Computed values

| crystal | case | theory | remark | result |
|---|---|---|---|---|
| O(2×2)/Ru(0001) surface with hcp-site O at 1/4 ML coverage | Si atom (in C8H20N2Si; bonded to 2 N, and to O and 2 Ru of the surface) of reacted SiH2(NEt2)2 (split into C8H20N2Si (on O and Ru) and 2 × H (on Ru)), coverage 0.57 per nm² | RPBE ΔSCF on r²SCAN+rVV10 geometries | its lab check passed, but had no case like this; other products may be lower | Si 2p3/2 core-level binding energy (CLBE, Fermi-level reference, aligned to one measured peak) 100.75 eV |
| bare Rh(111) | Si atom (in C2H6Si; bonded to 2 C, and to 3 Rh of the surface) of the adsorbed product of the step SiMe3* → SiMe2* + Me* (earlier: SiMe3(NMe2) dissociates at its bond to NMe2), coverage 1.01 per nm² | PBEsol ΔSCF on r²SCAN+rVV10 geometries | its lab check passed, but had no case like this; the product may have lower forms | Si 2p3/2 core-level binding energy (CLBE, Fermi-level reference, aligned to one measured peak) 99.25 eV |
| adsorbate-free 4H-SiC(11-20) surface | surface Si atom (bonded to 3 C, and to Cl of the adsorbate; 0.1 Å below the adsorbate-free surface's top heavy atom; Si-C 1.78 to 1.87 Å, Si-adsorbate Cl 2.21 Å) beside intact adsorbed HfCl4, coverage 0.93 per nm² | PBEsol ΔSCF on r²SCAN+rVV10 geometries | its lab check passed, but had no case like this | BE(Si 2p3/2) relative to E_vac of the surface prior to adsorption (single-line experimental calibration) 106.23 eV; Si 2p3/2 binding energy shift relative to the substrate peak 0.66 eV |
| amorphous Al2O3 with 7.2 OH per nm² | Si atom (bonded to 2 H and 2 N) of intact adsorbed SiH2(NEt2)2, coverage 0.45 per nm² | HSE06 ΔSCF on r²SCAN+rVV10 geometries | its lab check passed, but had no case like this; one small patch, and a learned potential made the glass; the surface is metastable, as it has a lower form | BE(Si 2p3/2) relative to E_vac of the surface prior to adsorption (single-line experimental calibration) 106.51 eV |
| α-cristobalite SiO2(101) with 4.9 single silanols per nm² | Si atom (in a molecule with no bond to the surface; bonded to N and 3 C) of intact adsorbed SiMe3(NH2), coverage 0.61 per nm² | HSE06 ΔSCF on r²SCAN+rVV10 geometries | its lab check passed, but had no case like this | BE(Si 2p3/2) relative to E_vac of the surface prior to adsorption (single-line experimental calibration) 106.15 eV; Si 2p3/2 binding energy shift relative to the substrate peak -2.54 eV |
| Co(0001) (clean surface) | Si atom (bonded to 2 H and 2 I) of intact adsorbed SiH2I2, coverage 1.19 per nm² | RPBE ΔSCF on r²SCAN+rVV10 geometries | its lab check passed, but had no case like this; at best metastable, as a reacted form is lower | Si 2p3/2 core-level binding energy (CLBE, Fermi-level reference, aligned to one measured peak) 100.61 eV |
| Pt(111) (clean surface) | Si atom (in C6H18N3Si; bonded to 3 N, and to Pt of the surface) of reacted SiH(NMe2)3 (split into C6H18N3Si (on Pt) and H (on Pt)), coverage 0.94 per nm² | r²SCAN ΔSCF on r²SCAN+rVV10 geometries | its lab check passed, but had no case like this; other products may be lower | Si 2p3/2 core-level binding energy (CLBE, Fermi-level reference, aligned to one measured peak) 101.04 eV |
| Si(100)-(2×1), with one NH2 and one H on each dimer, and every NH2 on the same side of the row | surface Si atom (bonded to H and 2 Si, and to C of the adsorbate; 1.6 Å below the adsorbate-free surface's top heavy atom) beside reacted CO2 (inserted into a surface Si-Si bond), coverage 0.85 per nm² | PBEsol ΔSCF on r²SCAN+rVV10 geometries | other products may be lower | BE(Si 2p3/2) relative to E_vac of the surface prior to adsorption (single-line experimental calibration) 103.93 eV; Si 2p3/2 binding energy shift relative to the substrate peak 0.54 eV |
| NH/TiN(111) (1 ML, bulk-continuation N sites) | Si atom (in SiH3; bonded to 3 H, and to N of the surface) of the adsorbed product of the step N-H* + SiH3(NiPr2) → N-SiH3* + HNiPr2, coverage 1.08 per nm² | RPBE ΔSCF on r²SCAN+rVV10 geometries | its lab check passed, but had no case like this; an idealized termination; the product may have lower forms; the hole is probably overscreened in this small cell | Si 2p3/2 core-level binding energy (CLBE, Fermi-level reference, aligned to one measured peak) 100.97 eV |
| bare CoSi2(111) slab whose topmost trilayer is Si–Co–Si | surface Si atom (bonded to 3 Co and 2 Si, and to N of the adsorbate; 0.1 Å above the adsorbate-free surface's top heavy atom) beside intact adsorbed Al(NMe2)3, coverage 0.91 per nm² | RPBE ΔSCF on r²SCAN+rVV10 geometries | its lab check passed, but had no case like this | Si 2p3/2 core-level binding energy (CLBE, Fermi-level reference, aligned to one measured peak) 99.56 eV; Si 2p3/2 binding energy shift relative to the substrate peak 0.06 eV |
| AlN(10-10) surface with every topmost Al capped by one OH and every topmost N by one H | Si atom (in SiH3; bonded to 3 H, and to O of the surface) of the adsorbed product of the step O-H* + SiH3(NiPr2) → O-SiH3* + HNiPr2, coverage 1.08 per nm² | PBEsol ΔSCF on r²SCAN+rVV10 geometries | its lab check passed, but had no case like this; the surface is metastable, as it has a lower form; the product may have lower forms | BE(Si 2p3/2) relative to E_vac of the surface prior to adsorption (single-line experimental calibration) 106.01 eV |
| clean p(2×2)-reconstructed Si0.5Ge0.5(100) surface with asymmetric dimers | surface Si atom (bonded to Si and 2 Ge, and to Cl of the adsorbate; 0.7 Å below the adsorbate-free surface's top heavy atom) beside intact adsorbed HfCl4, coverage 0.82 per nm² | r²SCAN ΔSCF on r²SCAN+rVV10 geometries | its lab check passed, but had no case like this; one random arrangement of the alloy | BE(Si 2p3/2) relative to E_vac of the surface prior to adsorption (single-line experimental calibration) 104.88 eV; Si 2p3/2 binding energy shift relative to the substrate peak 0.67 eV; initial-state contribution to the Si 2p3/2 core-level shift relative to the substrate peak 0.60 eV; final-state relaxation term in BE(Si 2p3/2) − BE(substrate Si 2p3/2) 0.07 eV |
| Cu(100) (clean surface) | Si atom (in C6H16NSi; bonded to 2 H and N, and to 4 Cu of the surface) of reacted SiH3(NiPr2) (split into C6H16NSi (on Cu) and H (on Cu)), coverage 0.99 per nm² | RPBE ΔSCF on r²SCAN+rVV10 geometries | its lab check passed, but had no case like this; other products may be lower | Si 2p3/2 core-level binding energy (CLBE, Fermi-level reference, aligned to one measured peak) 100.17 eV |
| bare NiSi (010) substrate (Pnma axes, b < a, c) | surface Si atom (bonded to 4 Ni and Si, and to O of the adsorbate; 0.1 Å above the adsorbate-free surface's top heavy atom) beside intact adsorbed HCHO, coverage 0.89 per nm² | r²SCAN ΔSCF on r²SCAN+rVV10 geometries | its lab check passed, but had no case like this; the thin slab distorts; the surface is metastable, as it has a lower form | Si 2p3/2 core-level binding energy (CLBE, Fermi-level reference, aligned to one measured peak) 99.74 eV; Si 2p3/2 binding energy shift relative to the substrate peak 0.18 eV; initial-state contribution to the Si 2p3/2 core-level shift relative to the substrate peak -0.01 eV; final-state relaxation term in BE(Si 2p3/2) − BE(substrate Si 2p3/2) 0.19 eV |
| bare, unpassivated (001) surface of the C54 polymorph of TiSi2 | surface Si atom (bonded to 2 Si and 4 Ti, and to Si of the adsorbate; 0.2 Å below the adsorbate-free surface's top heavy atom) beside intact adsorbed SiH2(NHtBu)2, coverage 0.64 per nm² | RPBE ΔSCF on r²SCAN+rVV10 geometries | its lab check passed, but had no case like this; the thin slab distorts; the surface is metastable, as it has a lower form; at best metastable, as a reacted form is lower | Si 2p3/2 core-level binding energy (CLBE, Fermi-level reference, aligned to one measured peak) 99.01 eV; Si 2p3/2 binding energy shift relative to the substrate peak -0.07 eV |
| bare m-ZrO2(-111) surface | Si atom (in CH3Cl2Si; bonded to C and 2 Cl, and to O of the surface) of reacted SiMeCl3 (split into CH3Cl2Si (on O and Zr) and Cl (on Zr)), coverage 0.75 per nm² | r²SCAN ΔSCF on r²SCAN+rVV10 geometries | its lab check passed, but had no case like this; other products may be lower | BE(Si 2p3/2) relative to E_vac of the surface prior to adsorption (single-line experimental calibration) 108.03 eV |